Calculated properties

Crystal & Space group & Theory & Result \\
\hline
Rb2PbU3O12 & R-3m & r2SCAN & ab-plane effective electron mass 6.0 m₀; me*[001] 5.8 m₀ \\
Na3SbO(PO4)2 & P212121 & r2SCAN & electron effective mass along a 0.55 m₀; electron m* (∥ b) 1.2 m₀; me*[001] 1.4 m₀ \\
K2(HF)4(HF2)F & P21/c & r2SCAN & me* (2° from a*) 0.59 m₀; electron effective mass perpendicular to that direction 0.61 m₀ \\
CaLuCuSeS2 & Cmcm & r2SCAN & electron effective mass along a 0.35 m₀; me*[001] 1.2 m₀; electron m* (∥ b) 1.8 m₀ \\
C4H4Al2Br6N2 & P21/c & r2SCAN+rVV10 & effective mass of electrons at an angle of 2° to the crystallographic c axis 8.3 m₀; electron m* (∥ b) 22 m₀ \\
C22H28Cd3N2O14P2 & P-1 & r2SCAN+rVV10 & electron effective mass along a 6.9 m₀; effective mass of electrons at an angle of 3° to the crystallographic c axis 21 m₀ \\
Cs2Sr(TeO3)2 & R-3m & r2SCAN & ab-plane effective electron mass 1.4 m₀; me*[001] 6.2 m₀ \\
PbLa2F8 & C2/m & r2SCAN & electron m* (∥ b) 7.9 m₀; electron effective mass along a direction 3° from [100] 15 m₀; electron mass 3° off the ab-plane normal 32 m₀ \\